{"formula": "amorphous Ga-Zn oxide (Ga:Zn = 1:5)", "case": "Zn atom (bonded to 4 O; 2.52 Å from the defect) at interstitial H (charge +1; as a hydroxyl; nearest metals Zn at 2.5 Å, Zn at 2.5 Å, Zn at 2.6 Å, Zn at 2.8 Å and Zn at 2.9 Å)", "xc": "HSE06 on r²SCAN geometries", "remark": "such values missed their lab check; a learned potential made the glass; includes a lasting rearrangement of the glass", "nuclear quadrupole coupling constant C_Q of ⁶⁷Zn [MHz]": 27.8}
{"formula": "polar orthorhombic HfO2 (space group 29) with cation-site La at 6.25% and compensating O vacancies on 1.56% of the O sublattice", "case": "biaxially strained (-3%) (111) film, single Hf30La2O63 SQS, coherent polarization reversal, O-crossing path through Pbcm (cation planes traversed)", "xc": "DFT (r2SCAN)", "remark": "not checked against measurements", "polarization switching barrier [meV per formula unit]": 145.5, "energy difference between the reversed and initial states at fixed dopant positions [meV per formula unit]": 18.1, "half the switched polarization along c [μC/cm²]": 65.8}
{"formula": "N2O(ads) → NO(ads) + N(ads) on acetylacetonate-covered Ir(111) (3.1 ligands/nm²)", "case": "1.61 nm² cell, acac: acetylacetonate", "xc": "rev-vdW-DF2", "remark": "this method missed its lab check on clean surfaces' barriers; the layer rearranges into a lower form than its reference; the layer has a lower arrangement that the search missed; the barrier may be far too high, as the path may not begin at the reactant's lowest pose; the search may have missed a lower arrangement of the layer", "ETS − E(separately adsorbed products) [eV]": 1.64}
{"formula": "a single W adatom on Ag(111) under 1.5% of biaxial tension", "xc": "transition-state theory on PBEsol with r²SCAN+rVV10's prefactor", "remark": "not checked against measurements; only a scale, as the barrier is under 3 kT", "Γ_hop per path in the easiest direction at 25 °C [s⁻¹]": 3.4e+11, "Γ_hop per path in the easiest direction at 100 °C [s⁻¹]": 4.2e+11, "Γ_hop per path in the easiest direction at 250 °C [s⁻¹]": 5.5e+11, "Γ_hop per path in the easiest direction at 400 °C [s⁻¹]": 6.4e+11}
{"formula": "*PF3 → *PF2 + *F on Mo5Si3(110) (Si-terminated)", "xc": "rev-vdW-DF2", "P-F separation at the saddle point for the dissociating bond [Å]": 1.93, "magnitude of the imaginary vibrational wavenumber at the saddle point, slab kept rigid [cm⁻¹]": 220, "q_ads(TS), net Bader charge [e]": -0.60, "ZPE correction to the forward barrier [eV]": -0.03}
{"formula": "NiSi (nickel monosilicide)", "sg": "Pnma", "case": "vacancy-assisted Sb migration, Si-site species + V_Si pair, cell setting b < a < c, chemical-potential range cut off by elemental precipitation or spontaneous vacancies, stability against other compounds not imposed", "xc": "PBEsol on r²SCAN geometries", "remark": "the same calculation in r2SCAN missed its lab check; an upper bound; diffusion in real samples may be far faster", "diffusion activation energy at the equilibrium vacancy concentration under Ni-rich conditions [eV]": 2.00, "diffusion activation energy at the equilibrium vacancy concentration under Si-rich conditions [eV]": 3.18}
{"formula": "glassy GeS2", "case": "reaction S-S + HCl → S-Cl + H-S of one molecule with one S-S bond, at one 2.06 Å bond picked as typical, with the attacked S bonded to 1 S and 1 Ge, and the leaving S to 1 S and 1 Ge at an angle of 95° to the bond, with the molecule beside it, before it reacts", "xc": "r²SCAN+rVV10", "remark": "a learned potential made the glass", "QTAIM charge of the attacked S center [e]": -0.34, "Bader charge q(S) of the leaving atom [e]": -0.31, "Bader charge of the molecule-derived Cl [e]": -0.34, "Bader charge on the transferred H atom [e]": 0.31}
{"formula": "grain boundary diffusion of Al along the Σ5 (310)[001] symmetric tilt grain boundary in fcc Rh", "xc": "DFT (r2SCAN)", "remark": "this method missed its lab check; may depend on the cell's width", "Al interstitial(cy) migration barrier along [001] [eV]": 1.57}
{"formula": "As vacancy near the Al2O3/In-terminated InAs(001) interface", "case": "8.2 Å into the InAs from interface 2, the lower cation-terminated (001) face of InAs against Al2O3, at a site bonded to 4 In", "xc": "hybrid DFT (HSE06)", "remark": "one site in one model; one charge is only metastable; this method missed its lab check; includes rebonding", "ΔQ = (Σ mi ΔR_i²)^½ between charge states +1 and -1 [amu^½ Å]": 19.2}
{"formula": "monoclinic hafnium dioxide", "sg": "P2_1/c", "case": "complex formed by S replacing O and W replacing Hf, charge -1, spin 3/2, on the O site with 3 Hf at a mean 2.08 Å, about C1 symmetry, nucleus: Hf with 7 O at 1.99 to 2.28 Å, 3.84 Å from the atom with the most spin", "xc": "r²SCAN on HSE06 geometries", "remark": "hardly checked against measurements for such a metal; the isotropic part lacks core polarization", "Hf-177 isotropic HFCC [MHz]": 4.66, "¹⁷⁷Hf anisotropic hyperfine parameter b (A∥ = a + 2b) [MHz]": -0.38}
{"formula": "cubic yttrium(III) oxide", "case": "Co replacing Y, charge -2, spin 1, on the Y site with 6 O at a mean 2.28 Å, about C1 symmetry, nucleus: Y with 6 O at 2.23 to 2.34 Å, 3.28 Å from the atom with the most spin", "xc": "DD-PBE0 on HSE06 geometries", "remark": "hardly checked against measurements for such a metal; the isotropic part lacks core polarization", "A_iso(⁸⁹Y) [MHz]": 4.99, "Y-89 axial HFCC b (A∥ = a_iso + 2b) [MHz]": 0.27}
{"formula": "amorphous InGaZnO_x (In/Ga/Zn molar ratio 10/1/1)", "case": "O atom (bonded to 3 In; 3.57 Å from the defect) at interstitial H (charge +1; as a hydroxyl; nearest metals In at 2.8 Å, In at 2.9 Å, In at 2.9 Å, In at 3.0 Å and In at 3.0 Å)", "xc": "LAK on r²SCAN geometries", "remark": "such values missed their lab check; a learned potential made the glass; includes a lasting rearrangement of the glass", "oxygen-17 quadrupolar coupling C_Q [MHz]": 4.46}
{"formula": "wurtzite ZnO", "sg": "P63mc", "case": "Pd on Zn's site, charge -1, spin 1/2, about Cs symmetry", "xc": "r²SCAN on HSE06 geometries", "sum of O atomic spin populations [electrons]": 0.26, "sum of Pd atomic spin populations [electrons]": 0.71, "sum of Zn atomic spin populations [electrons]": 0.03}
{"formula": "S on O's site near the interface of amorphous HfO2 on monolayer MoS2", "case": "1.4 Å into the amorphous HfO2 from interface 2, at a site bonded to 4 Hf", "xc": "HSE06+D3(BJ)", "remark": "one site in one model", "integrated spin density in charge state +1 [Bohr magnetons]": 1, "d_min of the S atom (bond to Hf, q = +1) [Å]": 2.538, "partial charge of the sulfur atom from intrinsic atomic orbitals, charge state +1 [e]": -0.24, "largest atomic Hirshfeld spin population, on S, charge state +1 [Bohr magnetons]": 0.65}
{"formula": "gaseous SiH(OEt)3", "case": "name: triethoxysilane", "xc": "binary-encounter-Bethe (BEB) theory on G0W0 levels//ωB97X-D3(BJ)", "remark": "not checked against measurements", "electron impact energy at maximum σ_ion [eV]": 79}
{"formula": "Ga dangling bond (backed by two As and one O) with added F near the interface of Al2O3 on Ga-terminated GaAs(001)", "case": "0.5 Å deep in GaAs, measured from interface 2, its cation-terminated (001) bottom face adjoining Al2O3", "xc": "HISS", "remark": "one site in one model; the site was built around H, so may be tight; a lower structure may be missing; not checked against measurements", "passivation energy ΔE_pass w.r.t. molecular F2 at EF − E_VBM = Eg/2 in GaAs (< 0 if exothermic) [eV]": -4.73, "reaction energy of passivation by HF with 1/2 H2 released (negative if exothermic), EF at mid-gap of GaAs [eV]": -1.69}